Computed values

Calculations on cubic BN (F-43m) doped with O on 3.12% of the N sites (2.7×10²¹ cm⁻³) (periodic dopants in the neutral charge state, lattice vectors of the r2SCAN-relaxed undoped host, spin-orbit effects omitted) with TASK on r²SCAN geometries (remark: not checked against measurements) yield a host-core-aligned shift of the valence band maximum (VBM) with doping of -0.132 eV, a spectral weight PKm(k) of the valence band edge state of 99 %, a proportion of the VBM wavefunction residing on O of 1.6 %, an energy shift of the bottom of the conduction band on doping, with the cores of the host atoms lined up of -0.159 eV, a conduction-band-edge spectral weight after doping of 98 % and an O character of the CBM of 2.3 %.
Calculations on Bi-doped ZnO (P63mc, 1.39% of Zn sites substituted, 5.9×10²⁰ cm⁻³) (periodic dopants in the neutral charge state, lattice vectors of the r2SCAN-relaxed undoped host, spin-orbit effects omitted) with LAK on r²SCAN geometries (remark: not checked against measurements) yield a host-core-aligned shift of the valence band maximum (VBM) with doping of -0.008 eV, a spectral weight PKm(k) of the valence band edge state of 96 %, a proportion of the VBM wavefunction residing on Bi of 0.0 %, an energy shift of the bottom of the conduction band on doping, with the cores of the host atoms lined up of 0.175 eV, a conduction-band-edge spectral weight after doping of 86 % and a Bi character of the CBM of 3.4 %.
With TASK on r²SCAN geometries, we obtain for GaSb (F-43m) with 6.25% of the Sb atoms replaced by O (1.1×10²¹ cm⁻³) (periodic neutral doping, host r2SCAN-rVV10 lattice, site symmetry 3m, without spin-orbit coupling) (remark: not checked against measurements; another form is close in energy, and other methods may prefer it; its carriers are neither clearly free nor bound) a host-core-aligned shift of the valence band maximum (VBM) with doping of -0.219 eV, a spectral weight PKm(k) of the valence band edge state of 75 % and a proportion of the VBM wavefunction residing on O of 1.6 %.
With TASK on r²SCAN geometries, we obtain for InGaZnO4 in the R3m structure with 25% Tl occupancy of the Zn positions (dopant density 3.1×10²¹ cm⁻³) (Ga and Zn on separate crystal planes, periodically arranged neutral dopants, cell fixed to the undoped r2SCAN one, spin-orbit interaction omitted) (remark: not checked against measurements; its carriers are neither clearly free nor bound) a host-core-aligned shift of the valence band maximum (VBM) with doping of -0.220 eV, a spectral weight PKm(k) of the valence band edge state of 87 %, a proportion of the VBM wavefunction residing on Tl of 2.4 % and an exchange splitting of the valence band maximum (minority minus majority spin) of 0.069 eV.
With HSE06 on r²SCAN geometries, we obtain for Zn2SnO4 (P4122):W_Zn 6.25%, 1.5×10²¹ cm⁻³ (periodically repeated neutral dopants, site with 6 O neighbors and point symmetry 2, r2SCAN lattice constants of the pristine host, no SOC) (remark: not checked against measurements) a host-core-aligned shift of the valence band maximum (VBM) with doping of -0.093 eV, a spectral weight PKm(k) of the valence band edge state of 84 %, a proportion of the VBM wavefunction residing on W of 0.3 %, an energy shift of the bottom of the conduction band on doping, with the cores of the host atoms lined up of -0.151 eV, a conduction-band-edge spectral weight after doping of 81 % and a W character of the CBM of 9.7 %.
Calculations on N-doped CdTe (F-43m, 4.5×10²⁰ cm⁻³, 3.12% of Te sites substituted) (non-SOC calculation, ordered array of charge-neutral dopants, undoped r2SCAN+rVV10 cell parameters) with LAK on r²SCAN geometries (remark: not checked against measurements) yield a host-core-aligned shift of the valence band maximum (VBM) with doping of 0.007 eV, a spectral weight PKm(k) of the valence band edge state of 95 %, a proportion of the VBM wavefunction residing on N of 2.3 %, an energy shift of the bottom of the conduction band on doping, with the cores of the host atoms lined up of -0.232 eV, a conduction-band-edge spectral weight after doping of 84 % and a N character of the CBM of 2.9 %.
With TASK on r²SCAN geometries, we obtain for Zn2SnO4 (P4122):F_O 3.12%, 1.5×10²¹ cm⁻³ (periodic array of neutral dopants, site beside 3 Zn and 1 Sn, at the undoped r2SCAN lattice, site symmetry 1, no SOC) (remark: not checked against measurements; another form is close in energy, and other methods may prefer it) a host-core-aligned shift of the valence band maximum (VBM) with doping of -0.052 eV, a spectral weight PKm(k) of the valence band edge state of 93 %, a proportion of the VBM wavefunction residing on F of 0.0 %, an energy shift of the bottom of the conduction band on doping, with the cores of the host atoms lined up of -0.157 eV, a conduction-band-edge spectral weight after doping of 99 % and a F character of the CBM of 0.8 %.
Calculations on diamond (Fd-3m) with Si on 0.781% of the C sites (1.4×10²¹ cm⁻³) (periodic array of neutral dopants, at the undoped r2SCAN lattice, no spin-orbit coupling) with HSE06 on r²SCAN geometries (remark: not checked against measurements) yield a host-core-aligned shift of the valence band maximum (VBM) with doping of 0.071 eV, a spectral weight PKm(k) of the valence band edge state of 96 %, a proportion of the VBM wavefunction residing on Si of 2.1 %, an energy shift of the bottom of the conduction band on doping, with the cores of the host atoms lined up of -0.031 eV, a conduction-band-edge spectral weight after doping of 98 % and a Si character of the CBM of 2.6 %.
With r²SCAN on r²SCAN+rVV10 geometries, we obtain for 2H-WSe2 (P63/mmc) with 12.5% of the W atoms replaced by Re (2.0×10²¹ cm⁻³) (bulk layered host, neutral dopants in periodic supercell geometry, lattice held at undoped r2SCAN+rVV10 values, site sym. mm2, w/o SOC) (remark: not checked against measurements; another form is close in energy, and other methods may prefer it; its carriers are neither clearly free nor bound) a host-core-aligned shift of the valence band maximum (VBM) with doping of -0.113 eV, a spectral weight PKm(k) of the valence band edge state of 95 % and a proportion of the VBM wavefunction residing on Re of 7.4 %.
Calculations on 3C-SiC (F-43m) containing 1.5×10²¹ cm⁻³ of substitutional Tl_C (3.12% of the C sublattice) (periodic dopants in the neutral charge state, lattice vectors of the r2SCAN-relaxed undoped host, spin-orbit effects omitted) with TASK on r²SCAN geometries (remark: not checked against measurements) yield a host-core-aligned shift of the valence band maximum (VBM) with doping of -0.286 eV, a spectral weight PKm(k) of the valence band edge state of 80 %, a proportion of the VBM wavefunction residing on Tl of 1.7 % and an exchange splitting of the valence band maximum (minority minus majority spin) of 0.030 eV.
With TASK on r²SCAN geometries, we obtain for AlP (F-43m) with 6.25% of the P atoms replaced by C (1.5×10²¹ cm⁻³) (periodic dopants in the neutral charge state, lattice vectors of the r2SCAN-relaxed undoped host, spin-orbit effects omitted) (remark: not checked against measurements) a host-core-aligned shift of the valence band maximum (VBM) with doping of 0.154 eV, a spectral weight PKm(k) of the valence band edge state of 98 %, a proportion of the VBM wavefunction residing on C of 4.2 %, an energy shift of the bottom of the conduction band on doping, with the cores of the host atoms lined up of 0.126 eV, a conduction-band-edge spectral weight after doping of 99 % and a C character of the CBM of 1.9 %.
Calculations on MoTe2 (2H polytype, P63/mmc) containing 5.4×10²⁰ Se atoms per cm³ on 2.08% of its Te lattice sites (layered bulk crystal, periodic neutral dopants, pristine r2SCAN+rVV10 cell, no SOC) with r²SCAN on r²SCAN+rVV10 geometries (remark: not checked against measurements) yield a host-core-aligned shift of the valence band maximum (VBM) with doping of 0.007 eV, a spectral weight PKm(k) of the valence band edge state of 100 %, a proportion of the VBM wavefunction residing on Se of 0.6 %, an energy shift of the bottom of the conduction band on doping, with the cores of the host atoms lined up of 0.007 eV, a conduction-band-edge spectral weight after doping of 99 % and a Se character of the CBM of 0.4 %.
Calculations on InP (F-43m) with F on 3.12% of the P sites (6.1×10²⁰ cm⁻³) (periodic array of neutral dopants, at the undoped r2SCAN+rVV10 lattice, site symmetry mm2, no spin-orbit coupling) with LAK on r²SCAN geometries (remark: not checked against measurements; another form is close in energy, and other methods may prefer it) yield a host-core-aligned shift of the valence band maximum (VBM) with doping of -0.053 eV, a spectral weight PKm(k) of the valence band edge state of 88 %, a proportion of the VBM wavefunction residing on F of 0.4 %, an energy shift of the bottom of the conduction band on doping, with the cores of the host atoms lined up of 0.121 eV, a conduction-band-edge spectral weight after doping of 81 % and a F character of the CBM of 0.1 %.
Calculations on cubic SrTiO3 (Pm-3m) with H on 1.23% of the O sites (6.2×10²⁰ cm⁻³) (periodic array of neutral dopants, at the undoped r2SCAN lattice, no spin-orbit coupling) with LAK on r²SCAN geometries (remark: not checked against measurements) yield a host-core-aligned shift of the valence band maximum (VBM) with doping of -0.046 eV, a spectral weight PKm(k) of the valence band edge state of 96 %, a proportion of the VBM wavefunction residing on H of 0.0 %, an energy shift of the bottom of the conduction band on doping, with the cores of the host atoms lined up of 0.047 eV, a conduction-band-edge spectral weight after doping of 99 % and a H character of the CBM of 0.0 %.
Calculations on Mo-doped MgZnO2 (Pmc2₁), 12.5% Mo_Mg, 2.6×10²¹ cm⁻³ (ordered alloy, periodic array of neutral dopants, at the undoped r2SCAN lattice, site symmetry 1, no spin-orbit coupling) with LAK on r²SCAN geometries (remark: not checked against measurements; the host is distorted throughout the cell; another form is close in energy, and other methods may prefer it) yield a host-core-aligned shift of the valence band maximum (VBM) with doping of -0.080 eV, a spectral weight PKm(k) of the valence band edge state of 70 %, a proportion of the VBM wavefunction residing on Mo of 0.5 % and an exchange splitting of the valence band maximum (minority minus majority spin) of 0.021 eV.
Calculations on Zn2SnO4 (P4122) with Mo on 6.25% of the Zn sites (1.5×10²¹ cm⁻³) (periodic array of neutral dopants, site beside 6 O, at the undoped r2SCAN lattice, no spin-orbit coupling) with TASK on r²SCAN geometries (remark: not checked against measurements) yield a host-core-aligned shift of the valence band maximum (VBM) with doping of -0.099 eV, a spectral weight PKm(k) of the valence band edge state of 84 %, a proportion of the VBM wavefunction residing on Mo of 0.4 %, an exchange splitting of the valence band maximum (minority minus majority spin) of 0.022 eV, an energy shift of the bottom of the conduction band on doping, with the cores of the host atoms lined up of -0.061 eV and a conduction-band-edge spectral weight after doping of 98 %.